Simulation summary

bare Cu2O(111), surface O atom (bonded to H and 3 Cu; 0.1 Å below the adsorbate-free surface's top heavy atom) beside reacted HBr (split into Br (on Cu) and H (on O)), coverage 0.81 per nm² by r²SCAN on r²SCAN+rVV10 geometries (remark: another termination may be more stable; the surface is metastable, as it has a lower form; includes a rearrangement of the slab; other products may be lower) => ground-state Bader charge of O -1.24 e, q_Bader(O) with the core hole (hole charge included) -0.88 e
a-In–Ga–Zn–O with cation ratio In:Ga:Zn = 2:1:2, Ga atom (neighbours O at 1.81, 1.82 and 1.93 Å; H at 1.60 Å; nearest metal Ga at 3.05 Å; 1.6 Å from the defect) at an O vacancy holding one H (charge +1; as H on metal; the missing O was bonded to 1 In, 1 Ga and 1 Zn; nearest metals Ga at 1.7 Å, In at 2.3 Å, Zn at 2.4 Å, In at 3.3 Å and Zn at 3.3 Å) by LAK ΔSCF on r²SCAN geometries (remark: not checked against measurements; a learned potential made the glass; without the cell's charged background, about 0.2 eV higher per unit of positive charge) => Ga 2p core-level binding energy shift relative to the Ga average in the defect-free film 0.39 eV
gaseous Zn(NEtMe)2, name: bis(ethylmethylamido)zinc by G0W0@ωB97X-D3(BJ)//ωB97X-D3(BJ) (remark: not checked against measurements) => negative of the energy of occupied level 20 relative to vacuum, counted from the highest, degenerate levels grouped 27.0 eV
NH/TiN(111) (1 ML, bulk-continuation N sites), surface Ti atom (bonded to 3 N, and to O and C of the adsorbate; 0.8 Å above the adsorbate-free surface's top heavy atom) beside intact adsorbed hexafluoroacetylacetone (enol), coverage 1.08 per nm² by PBEsol ΔSCF on r²SCAN+rVV10 geometries (remark: its lab check passed, but had no case like this; an idealized termination; a bond of the surface opens) => Ti 2p3/2 CLS relative to the substrate component 0.42 eV
a-Ga-Zn-O (cation ratio Ga:Zn = 5:1), Ga atom (bonded to 6 O; 3.94 Å from the defect) at an O vacancy (charge +2; the missing O was bonded to 3 Ga; nearest metals Ga at 1.9 Å, Ga at 2.6 Å, Ga at 2.8 Å, Ga at 3.0 Å and Ga at 3.0 Å) by r²SCAN (remark: such values missed their lab check; a learned potential made the glass; includes a lasting rearrangement of the glass) => ⁷¹Ga C_Q 15.0 MHz, η (EFG) 0.46
the reaction H2O* + O* → 2 OH* on Si-terminated Mo3Si(110) precovered with 11.8 O per nm², 1.35 nm² cell by r²SCAN+rVV10//rev-vdW-DF2 (remark: the same calculation in rev-vdW-DF2 missed its lab check on clean surfaces' barriers; the surface itself rearranges; the layer has a lower arrangement that the search missed; the layer rearranges into a higher form than its reference, and a lower one may exist; the top lies below the separated reactants or products) => E_a of the reverse step, with the products adsorbed apart as the reference 0.81 eV
reaction NiCl2* + H* → NiCl* + HCl* on Ni-terminated δ-Ni2Si(100) (axes b < a < c) precovered with 11.5 H per nm², 1.05 nm² cell by RPBE//rev-vdW-DF2 (remark: an adsorbed state may be short-lived; the layer rearranges into a higher form than its reference, and a lower one may exist; the path's real top is probably higher; only an estimate, as no saddle converged) => E_a of the reverse step, with the products adsorbed apart as the reference 0.78 eV
inward diffusion of N at the stepped Ru(10-15) surface, the most weakly bound atom of an adsorbed layer of 4.9 N atoms/nm² (5 per cell), with the others left on the surface, from its most stable site on the surface to that up to 2.15 Å deep by rev-vdW-DF2 + harmonic transition-state theory (remark: not checked against measurements; a lower route may have been missed) => log₁₀ rate constant (s⁻¹) at 200 °C -5.0, log₁₀ rate constant (s⁻¹) at 300 °C -1.8, log₁₀ rate constant (s⁻¹) at 400 °C 0.4
amorphous-phase HfOF2, top Hf atom (originally bonded to 6 F) carrying 3 acac (the surface has 3 F fewer), 1.39 nm² cell by r²SCAN+rVV10 (remark: a state may be metastable; crowded by its periodic images; one site of one small amorphous model) => atomic charge of Hf from Bader analysis 2.85 e, total ligand charge from Bader analysis -1.91 e, outward displacement of the Hf atom 0.18 Å, shortest surface bond of the Hf atom 2.06 Å, number of bonds still linking the Hf atom to the surface 3
bond cleavage in ScBr3* yielding ScBr2* and Br* on the Al/Sc-terminated (111) facet of Al3Sc decorated with Sc adatoms at 10.3 nm⁻², 1.16 nm² cell by harmonic transition-state theory on RPBE//rev-vdW-DF2 (remark: may be too fast, as any rise to the separated fragments isn't counted) => log10 γ at 300 °C, γ = reaction probability per gas-surface collision 0.0
a-Ga-Zn-O (cation ratio Ga:Zn = 1:1), O atom (bonded to 3 Ga; 2.60 Å from the defect) at an O vacancy (charge +2; the missing O was bonded to 2 Ga and 1 Zn; nearest metals Zn at 2.1 Å, Ga at 2.1 Å, Ga at 2.5 Å, Ga at 3.1 Å and Ga at 3.7 Å) by LAK on r²SCAN geometries (remark: such values missed their lab check; a learned potential made the glass; includes a lasting rearrangement of the glass) => nuclear quadrupole coupling constant C_Q of ¹⁷O 5.13 MHz
CoCp(CO)2 adsorbed on Si-terminated CoSi2(111) precovered with 6.1 I per nm², 1.49 nm² cell by RPBE//rev-vdW-DF2 (remark: the search may have missed a lower arrangement of the layer; a rough estimate, and no saddle; the path's top lies elsewhere) => energy required to push the molecule through the adsorbed layer, relative to the gas 2.87 eV
added Rh atom in a-Na2Si2O5, charge +2, Fermi level at mid-gap, mean over cells' lowest sites by HSE06 on r²SCAN geometries (remark: not checked against measurements; a learned potential made the glass) => solution energy with a gas-phase Rh atom as reference -2.70 eV
Mg-decorated Σ19 (331)[1-10] symmetric tilt GB in face-centred cubic Cu, substituting for Cu, 3.59 solute atoms per nm² by r²SCAN + Landauer transport (remark: this method missed its lab check on pure metals' clean boundaries; may not be converged) => increase in resistance-area product over the clean boundary -0.021 fΩ m², area-specific resistance 0.234 fΩ m², average electron reflection coefficient 21.3 %, ballistic Landauer conductance per unit area 0.9106 ×10¹⁵ S/m²
4H-carborundum (P6_3mc, No. 186), B-O pair (B_Si–O_i), 4H polytype, charge 0, C1 but nearly Cs symmetry, local vibrational mode: the 2nd highest of 3 by PBEsol at r²SCAN's lattice => ν_harm 1035 cm⁻¹
the reaction HfH(cyclo[CCHCHCHCH])Cp(NH)Cl* → HfH(cyclo[CCHCHCHCH])CpCl* + NH* on Hf/N-terminated HfN(100) by r²SCAN+rVV10//rev-vdW-DF2 (remark: the same calculation in rev-vdW-DF2 missed its lab check; the barrier may be too low, as DFT didn't follow the whole path) => E_a from the adsorbed reactant 2.18 eV